Simulation summary

1. La5LiS8 in I-4, No. 82: HSE06 hybrid DFT calculated VBM–CBM gap 2.77 eV
2. Hf2NiSn3 in R-3m, No. 166: HSE06 hybrid DFT calculated VBM–CBM gap 0.00 eV
3. ScZnRhO4 in Imma, +1.5% biaxial strain in the (100) plane, other dimensions held: HSE06 hybrid DFT calculated VBM–CBM gap 2.57 eV
4. LiHgBiF6 in P3, No. 143, -0.5% [0001] uniaxial strain: r2SCAN meta-GGA calculated VBM–CBM gap 3.59 eV
5. BaCa3Sn8 in R32, No. 155: HISS calculated VBM–CBM gap 0.00 eV
6. ethenetetracarbonitrile (C6N4) in P21/c, No. 14, at a pressure of 0.5 GPa: HSE06+D3(BJ) calculated VBM–CBM gap 3.13 eV
7. Ta3V2CN4 in P3m1: HSE06 hybrid DFT calculated VBM–CBM gap 0.00 eV
8. Al4TiO8 in C2/m, No. 12: HSE06 hybrid DFT calculated VBM–CBM gap 4.26 eV
9. t-zirconium(IV) oxide, +1% (100) biaxial strain: r2SCAN meta-GGA calculated VBM–CBM gap 4.57 eV [experiment: unstrained ZrO2 (tetragonal, P42/nmc): band gap = 5.8 eV]
10. NaLaScNbO6 in R3: EV93 calculated VBM–CBM gap 4.06 eV
11. sodalite-type C4A3: DFT (PBEsol) calculated VBM–CBM gap 3.96 eV
12. In7Sn3 in C2/m, No. 12: r2SCAN meta-GGA calculated VBM–CBM gap 0.00 eV